DFT results

When AgPd$_{4}$Sn (F$\bar{4}$3m) is calculated with rMS-RPBEl, the heat of formation is -0.09 eV per atom.

We ran HSE06 on Ti$_{6}$CoAg (I4/mmm) (remark: doubtful: it includes the strain energy of another functional's geometry) and found that its heat of formation is 0.10 eV per atom.

When GaBN2 (P-4m2) is calculated with PBEsol, the heat of formation is -0.66 eV per atom.

We ran rev-vdW-DF2 on SnGeO$_{3}$ (P2$_{1}$/c) and found that its heat of formation is -1.61 eV per atom.

We ran HSE06 on LaCuSe$_{3}$ (R$\bar{3}$c) (remark: doubtful: it includes the strain energy of another functional's geometry) and found that its heat of formation is -1.09 eV per atom.

We ran MACE-MPA-0 (machine-learned potential) on Pb$_{2}$Bi$_{2}$S$_{7}$ (Imma) and found that its heat of formation is -0.14 eV per atom.

We ran optB88-vdW on Ta$_{3}$NbW$_{2}$Ru$_{2}$ (Pmm2) (remark: doubtful: it includes the strain energy of another functional's geometry) and found that its heat of formation is -0.25 eV per atom.

When CaB$_{6}$ (calcium boride) (Pm$\bar{3}$m) is calculated with PBEsol, the heat of formation is -0.39 eV per atom. In the lab, it shows a formation enthalpy of -28.6 kcal/mol (298 K).